## monoclinic GeSiO4 [P2]
DFT-PBE results
ΔE_f: -2.19 eV/atom

## trigonal PtTe2 [P-3m1]
PBE+D3(BJ) results
near-Fermi-level density of states (DOS, window half-width ≈ 0.2 eV): 0.422 states/eV per atom
modulus of rigidity (Hill average): 41.57 GPa
polycrystalline Young's modulus (Hill): 105.0 GPa
elastic stiffness coefficient c11: 164.7 GPa
elastic stiffness coefficient c12: 55.56 GPa
elastic stiffness coefficient c13: 47.29 GPa

## triclinic SiO2 [P1]
SCAN results
computed energy band gap: 6.45 eV
measured: SiO2 (quartz, P3121): band gap 9.0 eV (approximate)

## cubic KZn2 [Fd-3m]
SevenNet-0 (machine-learned potential) results
average volume per atom: 23.8 A^3/atom

## rhombohedral In3B4As3Sb4 [R3m]
DFT-PBEsol results
computed energy band gap: 0.00 eV

## HoRu2Sn2 [I4/mmm]
DFT-r2SCAN results
magnetization M: 0.71 μB per atom

## cubic ScPtSb [F-43m], with the lattice vectors of ScNiSb
DFT-PBEsol results
modulus of rigidity (Hill average): 75.25 GPa
polycrystalline Young's modulus (Hill): 203.2 GPa
elastic stiffness coefficient c11: 309.6 GPa
elastic stiffness coefficient c12: 184.8 GPa
elastic stiffness coefficient c44: 85.30 GPa

## antiperovskite Ca3SnO [Pm-3m], +6.75% shear strain between [001] and [110]
SevenNet-l3i5 (machine-learned potential) results
remark: without LO-TO splitting
highest-frequency Γ mode without LO–TO splitting: 286 cm^-1